DFT results

crystal & case & method & remark & result \\
\hline
dissociative electron capture by gaseous CoS2 to give CoS⁻ and atomic sulfur & - & CCSD(T)//ωB97X-D3(BJ) & not checked against measurements; a ground state's spin is unsure & minimum energy thermochemically required for the reaction at 0 K 0.81 eV \\
a-Ga-Zn-O (cation ratio Ga:Zn = 1:5) & Ga atom (with a share of the trapped electrons; neighbours O at 1.82, 1.88 and 1.89 Å; nearest metal Ga at 2.59 Å; 1.58 Å from the defect) at an O vacancy (charge 0; the missing O was bonded to 2 Ga and 1 Zn; nearest metals Ga at 1.4 Å, Ga at 1.6 Å, Zn at 1.7 Å, Zn at 3.3 Å and Zn at 3.4 Å) & DFT-r2SCAN & such values missed their lab check; a learned potential made the glass; the sign means little, as η is near 1 & ⁷¹Ga QCC (C_Q) -9.1 MHz; EFG tensor asymmetry 0.90 \\
polar orthorhombic (Pca21) ZrO2 with Gd on 3.12% of the cation sites and Ta on 3.12% of the cation sites & stress-free, one quasi-random Zr30GdTaO64 cell & DFT-HSE06 & not checked against measurements & a lattice parameter 5.276 Å; cell length b 5.065 Å; unit-cell parameter c 5.091 Å \\
reaction Rh(acac)(cod)* → Rh(CH3C(O)CHC(CH2)O)(cod)* + H* on Rh(111) precovered with 5.1 H per nm² & 1.57 nm² cell, acac: acetylacetonate, cod: 1,5-cyclooctadiene & rev-vdW-DF2 & this method missed its lab check on clean surfaces' barriers; any barrier to entering the layer is left out & transition-state level on the energy profile, with the gas-phase reactant as zero -2.14 eV \\